First-principles data

Within PET-OMat-S (machine-learned potential), Ti4Rh2Pt2Cu3AgAl4 [I-42m] is found to have a volume of 14.7 Å³ per atom.
Tin replacing aluminum (Sn_Al) (next to 12 Ag) in Al₃Ag₇ [P-1] (1/9 substitution) was studied in vdW-DF2 (remark: doubtful: it includes the strain energy of another functional's geometry), where its substitution energy equals 0.64 eV.
Within DFT-HSE06, Bi₃PS₃(010) surface [P2₁/m] (8.1 Å slab) is found to have a theoretical band gap of 1.13 eV.
Magnesium replacing palladium (Mg_Pd) in L12 Pd₃V (1/24 substitution) was studied in DFT-r2SCAN, where its density of states within about 0.4 eV of the Fermi level equals 0.772 states/eV per atom, its spin polarisation near the Fermi level equals 61.13 % and its largest spin moment on one atom equals 1.923 μB.
Nickel replacing copper (Ni_Cu) in chalcopyrite InCuTe₂ (1/10 substitution) was studied in DFT-r2SCAN, where its lattice constant a equals 6.246 Å, its lattice constant c equals 12.41 Å, its mean distance from the doped site to its 4 nearest neighbours equals 2.544 Å and its change in volume per atom equals -0.178 %.
Within DFT-PBEsol, a thin (001)-oriented layer of TiRbSe₂ (≈8-Å-thick layer with the outermost Se substituted by S, indices in the ordered crystal's lattice basis) is found to have a largest spin moment on one atom of 0.717 μB.
Sn substituting for In in Mg9AgIn2 [P4/mmm] (1 in 8) was studied in DFT-HSE06, where its substitution energy equals -0.20 eV.
Within HISS, the (101) surface of Fe4Rh5Cu [P4/mmm] (8.8 Å film) is found to have a work function of 3.79 eV.
Within rev-vdW-DF2, ordered Ba₀.₅Sr₀.₅Tl₂S₂ [P2/m] is found to have a volume of 30.3 Å³ per atom.
Within AM05, Ca2Ga4SnGe [Cmmm] (remark: doubtful: it includes the strain energy of another functional's geometry) is found to have an energy of mixing from CaGa2Sn and CaGa2Ge in the P4/mmm structure of 6.147 meV/atom.
Within PET-MAD-S 1.6 (machine-learned potential), Y6SiSe3S2 [C2/m] is found to have a bulk modulus of 75 GPa.
Within MACE-MPA-0 (machine-learned potential), Al₃WHf₂ [R-3m] is found to have an elastic constant C44 of 91.48 GPa, a Poisson's ratio (Hill average) of 0.266, a longitudinal speed of sound in a polycrystal of 5.064 km/s, a transverse speed of sound in a polycrystal of 2.858 km/s and an elastic Debye temperature of 365.4 K.
Within DFT-PBEsol, PuSb(110) surface [Fm-3m] (10.9 Å slab) is found to have a net moment of 2.55 μB per atom.
RhLiSe₂(10-10) surface [P-3m1] (16.3 Å slab) was studied in N12, where its surface energy equals 0.68 J/m².
ordered Sn₀.₅Si₃Ge₁.₅C₂ [Cm] was studied in SCAN+rVV10, where its density of states within about 0.4 eV of the Fermi level equals 0.133 states/eV per atom.
A 2D slab of ordered SnPtS₀.₅Se₃.₅ [Cm] (1 ML) was studied in DFT-HSE06 (remark: doubtful), where its ionization potential equals 6.14 eV.